DFT results

the spin-polarised Bethe-Salpeter equation (on G0W0's levels from HSE06) gives VMgO2 (No. 141) a lowest d-d exciton energy (BSE) of 1.44 eV.
r²SCAN predicts that Ru15Sr16O48 (No. 2) has a formation enthalpy of -2.0 eV atom⁻¹.
G0W0@r2SCAN gives mullite-type Al4Bi2O9 (start: r²SCAN) a min. Eg^dir (G0W0, r2SCAN start) of 4.87 eV and a lowest direct bandgap relative to the fundamental bandgap (one-shot GW from r2SCAN) of 0.00 eV.
the study of doping limits (r2SCAN+rVV10, against HSE06's band edges) gives SnGa4Sb2Te (No. 82) a p-type pinning level E_pin − E_VBM of 0.09 eV and an E_CBM − E_pin for n-type doping of 0.50 eV.